[PBEsol] OH-terminated amorphous SiO2 (4.1 OH nm⁻²), band of the umbrella of CH3 bonded to O (3 modes per cell) at the reacting site after the step O-H* + Si(nPr)(OMe)3 → O-Si(OMe)3* + C3H8, 1.5 nm² cell (remark: not checked against measurements; one small patch, and a learned potential made the glass; the product may have lower forms): absolute IR intensity A per cell (E-field perpendicular to the surface) = 3.5 km/mol